Simulation summary

compound & space group & case & theory & mean outward relaxation of the nearest neighbours around the defect [angstrom] & greatest distance moved by any host atom [angstrom] \\
\hline
Pt2 Sn2 Ti1 Zr1 & #160 & Pt_Zr (q = 0), 24-atom cell & r2SCAN & 0.015 & 0.045 \\
InGa2As2Sb & Cm & neutral In-on-Sb antisite, under -1% of biaxial strain in the (001) plane (on the ordered crystal's own axes), 30-atom cell & PBEsol & -0.061 & 0.446 \\
ordered W0.8Mo0.2N & #187 & V_N (q = 0) (site 2 of 3), 40-atom cell & PBEsol & -0.029 & 0.120 \\
Al5 Ga1 N6 & #8 & Ga_Al (q = 0) (site 1 of 5), 36-atom cell & LDA & 0.043 & 0.053 \\
YAl2Ge2 & P-3m1 & neutral Y vacancy, 30-atom cell & PBEsol & -0.099 & 0.109 \\
Ge2 Nb1 & #153 & V_Ge (q = 0), 27-atom cell & PBEsol & -0.032 & 0.168 \\
Nb1 Se2 Ta1 Te2 & #187 & Te_Se (q = 0), 24-atom cell & PBE+D3(BJ) & 0.108 & 0.115 \\
C2 N1 Ta6 & #149 & V_Ta (q = 0), 27-atom cell & PBE & -0.014 & 0.140 \\